Simulation summary

Fe1 Ta2 W1 [No. 123], ferromagnetic order | r2SCAN-L | DOS within ~0.4 eV of EF 0.686 states/eV per atom | spin polarization near the Fermi level 22.83 % | largest local spin magnetic moment μ_spin 1.223 μ_B
Mo3 S1 Se7 V1 [No. 6] | r2SCAN-L | DOS within ~0.4 eV of EF 0.317 states/eV per atom
Cd1 Co1 Fe14 [No. 65], (001)-plane biaxial strain: +1.2% | PBEsol | DOS within ~0.4 eV of EF 0.931 states/eV per atom | spin polarization near the Fermi level 6.98 % | largest local spin magnetic moment μ_spin 2.408 μ_B | mean biaxial stress (tension positive) 3.697 GPa
Ga1 S8 Sn4 [No. 216] | PBEsol | DOS within ~0.4 eV of EF 0.452 states/eV per atom | arithmetic mean of the Voigt and Reuss shear moduli 12.01 GPa | Hill-averaged Young's modulus 33.20 GPa | elastic stiffness constant C11 56.81 GPa | elastic stiffness constant C12 42.36 GPa | elastic stiffness constant C44 16.88 GPa